reaction Ir(C2H4)(Cp)* → Ir(Cp)* + C2H4* on Ir(211); RPBE//rev-vdW-DF2; energy barrier for the surface reaction from the adsorbed initial state 0.35 eV
amorphous InGaZnO_x (In/Ga/Zn molar ratio 3/1/2), In atom (bonded to 6 O; 2.62 Å from the defect) at interstitial H (charge +1; as a hydroxyl; nearest metals Zn at 2.3 Å, Zn at 2.4 Å, In at 2.6 Å, In at 2.6 Å and In at 2.8 Å); HSE06 on r²SCAN geometries (remark: such values missed their lab check, which had only other elements; a learned potential made the glass); QCC C_Q for In-115 249 MHz
Co grown pseudomorphically on clean WC(0001) with W termination; rev-vdW-DF2 (remark: the same calculation in r2SCAN+rVV10 missed its lab check on wetting); energy cost per film atom of growing monolayer 1 from strain-free bulk metal (negative when wetting is favoured) 0.02 eV; ΔE_f (ML 2) per atom vs. unstrained bulk metal 0.44 eV; ΔE_f (ML 3) per atom vs. unstrained bulk metal 0.43 eV; formation energy of the first monolayer per unit area, from the bulk metal and the bare substrate 0.05 J/m²; binding energy per atom of the first monolayer relative to free atoms (positive = bound) 5.15 eV
Si, B_{Si}-Mn_{i} associate, charge 0, spin 2, about Cs symmetry, nucleus: Si with 4 Si at 2.35 to 2.36 Å, 4.8 Å from the atom with the most spin, mean of 2 alike; DD-PBE0 on HSE06 geometries; site spin magnetisation (Voronoi-cell integration) 0.021 electrons
the reaction CH2C(O)CHCHCHCH* → CH2C(O)CHCCHCH* + H* on Rh(111); optB88-vdW//rev-vdW-DF2 (remark: not checked against measurements); Δ_rE for separately adsorbed species 0.03 eV
(0001)-oriented α-quartz SiO2 taken from a bare surface of siloxane bridges to a loading of 1.4 adsorbed HBr per nm², cell area 1.44 nm²; r²SCAN+rVV10 (remark: a rebuilt layer, which a real surface needn't reach); average Bader charge on added Br atoms coordinated to 1 Si -0.72 e; mean length of the Br-Si bonds formed by added Br with Si coordination number 1 2.175 Å
the gas-phase dissociative electron attachment e⁻ + RuOCl3 → RuOCl2⁻ + Cl; PBE0-D3(BJ)//ωB97X-D3(BJ) (remark: not checked against measurements); thermochemical threshold at 0 K -0.55 eV
Co(CO)3(NO) adsorbed on CoAl(110) exposing both Al and Co atoms; optB88-vdW//rev-vdW-DF2 (remark: the same calculation in rev-vdW-DF2 missed its lab check; some starts fell apart, so it may be short-lived); E_ad (negative = bound) -2.87 eV; formation energy relative to Co(s), CH4(g), H2O(g), NH3(g) and H2(g) 5.36 eV
decomposition of adsorbed Si(CH3)2(OC(CH3)(CHC(CH3)(O))) to adsorbed acetylacetonate and adsorbed Si(CH3)2 on Co(0001), acac: acetylacetonate; rev-vdW-DF2 (remark: this method missed its lab check); energy barrier for the surface reaction from the adsorbed initial state 0.69 eV
beta-N4Si3, V_{N}-H_{i} associate, charge -3, spin 1/2, on the N site with 3 Si at a mean 1.74 Å, about Cs symmetry, nucleus: N with 3 Si at 1.71 to 1.83 Å, 3.63 Å from the atom with the most spin, mean of 2 alike; DFT-HSE06; ¹⁴N isotropic hyperfine coupling constant 34.0 MHz; ¹⁴N anisotropic hyperfine constant b (A∥ = a + 2b) 1.31 MHz; ¹⁴N nuclear quadrupole coupling constant -2.29 MHz; asymmetry parameter η 0.13; site spin magnetisation (Voronoi-cell integration) 0.045 electrons; site-projected net spin of s character (PAW sphere) 0.011 electrons
amorphous In-Ga-Zn oxide (In:Ga:Zn = 1:1:2), O atom (bonded to 2 Ga and 1 Zn at 1.83 to 2.00 Å), defect-free, quenched sample 3; DFT-r2SCAN (remark: such values missed their lab check; a learned potential made the glass); NQCC C_Q for ¹⁷O 6.02 MHz; electric field gradient asymmetry parameter 0.28
OZn, Al_{Zn}-V_{Zn} associate, charge +1, spin 1, about Cs symmetry, nucleus: Al with 4 O at 1.73 to 1.81 Å, part of the defect, 4.8 Å from the atom with the most spin; r²SCAN on HSE06 geometries; ²⁷Al quadrupolar coupling constant -5.60 MHz; site spin magnetisation (Voronoi-cell integration) 0.000 electrons